r2SCAN run on GeO8P2Zn (C2/m) finished: position of the strongest infrared absorption band = 918 cm⁻¹, infrared intensity I_IR of the strongest IR-active phonon = 2425 km/mol, total IR intensity = 9282 km/mol, highest longitudinal-optic (LO) polar mode frequency = 1248 cm⁻¹
r2SCAN+rVV10 and r2SCAN run on cubic CdTe finished: position of the strongest infrared absorption band = 140 cm⁻¹, infrared intensity I_IR of the strongest IR-active phonon = 241 km/mol, total IR intensity = 241 km/mol, highest longitudinal-optic (LO) polar mode frequency = 166 cm⁻¹; vs measured: zone-centre LO phonon 21.2 meV (300 K)
r2SCAN run on Ca2O16Zr7 (R-3) finished: position of the strongest infrared absorption band = 346 cm⁻¹, infrared intensity I_IR of the strongest IR-active phonon = 5774 km/mol, total IR intensity = 29556 km/mol, highest longitudinal-optic (LO) polar mode frequency = 746 cm⁻¹
r2SCAN+rVV10 and r2SCAN run on AgInSeTe (I212121) finished: position of the strongest infrared absorption band = 195 cm⁻¹, infrared intensity I_IR of the strongest IR-active phonon = 104 km/mol, total IR intensity = 533 km/mol, highest longitudinal-optic (LO) polar mode frequency = 211 cm⁻¹
r2SCAN run on Li2O7W2 (P-1) finished: position of the strongest infrared absorption band = 627 cm⁻¹, infrared intensity I_IR of the strongest IR-active phonon = 1512 km/mol, total IR intensity = 8434 km/mol, highest longitudinal-optic (LO) polar mode frequency = 1000 cm⁻¹
r2SCAN run on LaO19Ta7 (P-6c2) finished: position of the strongest infrared absorption band = 270 cm⁻¹, infrared intensity I_IR of the strongest IR-active phonon = 6421 km/mol, total IR intensity = 46799 km/mol, highest longitudinal-optic (LO) polar mode frequency = 991 cm⁻¹
r2SCAN+U and HSE06 run on MnNa2O8S2 (C2/c) finished: position of the strongest infrared absorption band = 1066 cm⁻¹, infrared intensity I_IR of the strongest IR-active phonon = 1757 km/mol, total IR intensity = 6863 km/mol, highest longitudinal-optic (LO) polar mode frequency = 1221 cm⁻¹
r2SCAN+rVV10 and r2SCAN run on Cu2GaAlTe4 (I-4) finished: position of the strongest infrared absorption band = 308 cm⁻¹, infrared intensity I_IR of the strongest IR-active phonon = 481 km/mol, total IR intensity = 1194 km/mol, highest longitudinal-optic (LO) polar mode frequency = 318 cm⁻¹
r2SCAN run on Cs2NaAsO4 (P21/m) finished: position of the strongest infrared absorption band = 772 cm⁻¹, infrared intensity I_IR of the strongest IR-active phonon = 534 km/mol, total IR intensity = 2779 km/mol, highest longitudinal-optic (LO) polar mode frequency = 836 cm⁻¹
r2SCAN+rVV10 and r2SCAN run on BaKPS4 (Pnma) finished: position of the strongest infrared absorption band = 557 cm⁻¹, infrared intensity I_IR of the strongest IR-active phonon = 461 km/mol, total IR intensity = 1721 km/mol, highest longitudinal-optic (LO) polar mode frequency = 590 cm⁻¹
r2SCAN+U and HSE06 run on CrO8V3Zn2 (R-3) finished: position of the strongest infrared absorption band = 476 cm⁻¹, infrared intensity I_IR of the strongest IR-active phonon = 2465 km/mol, total IR intensity = 9976 km/mol, highest longitudinal-optic (LO) polar mode frequency = 712 cm⁻¹
r2SCAN run on BaNb2Xe5F22 (Fmmm) finished: position of the strongest infrared absorption band = 621 cm⁻¹, infrared intensity I_IR of the strongest IR-active phonon = 1252 km/mol, total IR intensity = 7995 km/mol, highest longitudinal-optic (LO) polar mode frequency = 670 cm⁻¹
r2SCAN run on LaZnAsO (R-3m) finished: position of the strongest infrared absorption band = 268 cm⁻¹, infrared intensity I_IR of the strongest IR-active phonon = 1167 km/mol, total IR intensity = 3148 km/mol, highest longitudinal-optic (LO) polar mode frequency = 525 cm⁻¹
r2SCAN run on O10P2Sn5 (P-1) finished: position of the strongest infrared absorption band = 994 cm⁻¹, infrared intensity I_IR of the strongest IR-active phonon = 2113 km/mol, total IR intensity = 15087 km/mol, highest longitudinal-optic (LO) polar mode frequency = 1107 cm⁻¹
r2SCAN and HSE06 run on CuHo2O14S2Te2 (P-1) finished: position of the strongest infrared absorption band = 1188 cm⁻¹, infrared intensity I_IR of the strongest IR-active phonon = 2360 km/mol, total IR intensity = 14498 km/mol, highest longitudinal-optic (LO) polar mode frequency = 1252 cm⁻¹
r2SCAN run on matlockite-type ClFSr finished: position of the strongest infrared absorption band = 230 cm⁻¹, infrared intensity I_IR of the strongest IR-active phonon = 252 km/mol, total IR intensity = 601 km/mol, highest longitudinal-optic (LO) polar mode frequency = 376 cm⁻¹
r2SCAN run on H8Li3N4Na (I-4) finished: position of the strongest infrared absorption band = 381 cm⁻¹, infrared intensity I_IR of the strongest IR-active phonon = 1775 km/mol, total IR intensity = 3603 km/mol, highest longitudinal-optic (LO) polar mode frequency = 3486 cm⁻¹
r2SCAN+U and HSE06 run on FeO3Ti (Cc) finished: position of the strongest infrared absorption band = 366 cm⁻¹, infrared intensity I_IR of the strongest IR-active phonon = 783 km/mol, total IR intensity = 6828 km/mol, highest longitudinal-optic (LO) polar mode frequency = 786 cm⁻¹
r2SCAN+rVV10 and HSE06 run on Br4Cs2Cu (Pnma) finished: position of the strongest infrared absorption band = 236 cm⁻¹, infrared intensity I_IR of the strongest IR-active phonon = 121 km/mol, total IR intensity = 393 km/mol, highest longitudinal-optic (LO) polar mode frequency = 251 cm⁻¹
PBEsol run on SrGd2O4 (Pnma) finished: position of the strongest infrared absorption band = 232 cm⁻¹, infrared intensity I_IR of the strongest IR-active phonon = 1809 km/mol, total IR intensity = 5809 km/mol, highest longitudinal-optic (LO) polar mode frequency = 595 cm⁻¹
r2SCAN run on Se3SiY (P21/c) finished: position of the strongest infrared absorption band = 424 cm⁻¹, infrared intensity I_IR of the strongest IR-active phonon = 211 km/mol, total IR intensity = 1463 km/mol, highest longitudinal-optic (LO) polar mode frequency = 462 cm⁻¹
r2SCAN+rVV10 and HSE06 run on KGdGeS4 (P21) finished: position of the strongest infrared absorption band = 234 cm⁻¹, infrared intensity I_IR of the strongest IR-active phonon = 272 km/mol, total IR intensity = 1863 km/mol, highest longitudinal-optic (LO) polar mode frequency = 447 cm⁻¹
r2SCAN+rVV10 and r2SCAN run on Bi4S3Te3 (R3m) finished: position of the strongest infrared absorption band = 84 cm⁻¹, infrared intensity I_IR of the strongest IR-active phonon = 4818 km/mol, total IR intensity = 7946 km/mol, highest longitudinal-optic (LO) polar mode frequency = 239 cm⁻¹
r2SCAN run on O13P3RhSi2 (P321) finished: position of the strongest infrared absorption band = 1042 cm⁻¹, infrared intensity I_IR of the strongest IR-active phonon = 4247 km/mol, total IR intensity = 17660 km/mol, highest longitudinal-optic (LO) polar mode frequency = 1289 cm⁻¹